Calculated properties

[r²SCAN] orthorhombic ZrCoAl [Cmcm, #63] (remark: the magnetic order is undecided): largest atomic moment = 1.32 μB, magnetisation = 0.00 T, size of the spin polarisation at Fermi level = 0.0 %, lead of parallel spins over the best other order = -2 meV per magnetic atom